When MoF6 adsorbed on hydroxylated monoclinic HfO2(-111), with 2.3 terminal OH and 2.3 bridging OH per nm² (1.31 nm² cell) is calculated with optB88-vdW//r²SCAN+rVV10 (remark: not checked against measurements; includes a rearrangement of the surface; the adsorbed molecule has a nearly broken bond; the reference surface relaxed to a lower form), the E_ads of the molecule (negative = bound) is -2.20 eV. We ran transition-state theory on optB88-vdW//r²SCAN+rVV10 on tetrakis(dimethylamido)hafnium adsorbed on a full inhibitor layer of (dimethylamino)trimethylsilane (bound by SiMe3(NMe2) → SiC5H14N* + ½ H2; 2.2 per nm²), less one molecule per cell, on pristine Ru(10-10) (0.92 nm² cell, gas at 10 Pa) (remark: not checked against measurements; crowded by its periodic images; its electronic state is in doubt; r2SCAN+rVV10's magnetism here may be an artefact; with estimated vibrations) and found that its log10 θ_mol,eq (fractional, non-reactive) at 250 °C is -2.2. When the reaction O-H* + Mn(EtCp)2 → O-Mn(EtCp)* + EtCpH (Mn(EtCp)2 = bis(ethylcyclopentadienyl)manganese) on a-SiO2 slab with 4.1 surface OH per nm² (1.45 nm² cell) is calculated with r²SCAN+rVV10 (remark: not checked against measurements; one patch of a glass that a learned potential made; the gas's spin state is unsure; the slab has a lower form), the ΔE, separated reactants → adsorbed products is -1.74 eV, the overall reaction energy, separated reactants to separated products is -0.40 eV and the reaction energy between isolated reactants and isolated products, surface annealed is -0.69 eV. When trimethylindium adsorbed on a full inhibitor layer of aniline (bound by aniline → C6H6N* + ½ H2; 4.5 per nm²) on bare TiN(100) (1.78 nm² cell) is calculated with transition-state theory on rev-vdW-DF2//r²SCAN+rVV10 (remark: not checked against measurements; with estimated vibrations), the log10 of the first-order rate constant for molecular desorption in s⁻¹ at 150 °C is 12.4. We ran transition-state theory on optB88-vdW//r²SCAN+rVV10 on the reaction SiH(NMe2)3 → Si(NMe2)3* + H* (SiH(NMe2)3 = tris(dimethylamino)silane) at a full inhibitor layer of butanethiol (bound by BuSH → C4H9S* + ½ H2; 6.1 per nm²), less one molecule per cell, on pristine W(110) (1.48 nm² cell, gas at 10 Pa) (remark: not checked against measurements; from a constrained structure, not a true saddle; the final products' energy is unknown; the inhibitors move aside, over an unknown barrier; the reference layer relaxed to a lower form; with estimated vibrations) and found that its log10 of the net rate per site in s⁻¹ at 150 °C, ignoring competing reactions is -47.5, its log10 of the net rate per site in s⁻¹ at 250 °C, ignoring competing reactions is -39.2 and its log10 of the net rate per site in s⁻¹ at 350 °C, ignoring competing reactions is -33.6. When the reaction [C4H9S]* + Ru(PhEt)(Et-chd) → [C4H9S]Ru(PhEt)* + Et-chd (Ru(PhEt)(Et-chd) = (1-ethyl-1,4-cyclohexadiene)(ethylbenzene)ruthenium) at a full inhibitor layer of butanethiol (bound by BuSH → C4H9S* + ½ H2; 6.1 per nm²), less one molecule per cell, on pristine Cu(111) (1.48 nm² cell) is calculated with r²SCAN+rVV10 (remark: not checked against measurements; from a constrained structure, not a true saddle; its electronic state is in doubt), the apparent activation energy relative to the separated reactants is 3.25 eV and the energy barrier with respect to the adsorbed state is 3.93 eV.